Simulation summary

| Compound | Space group | System | Theory | Remark | Result |
|---|---|---|---|---|---|
| Y₃Sc₂ | C2/c, no. 15 | - | PBEsol | without LO-TO splitting | highest Γ-point phonon frequency 182 cm⁻¹ |
| Nb2CN | Imm2 | (100) surface, 4.5 Å film | MACE-MPA-0 (machine-learned potential) | - | surface energy 2.29 J/m^2 |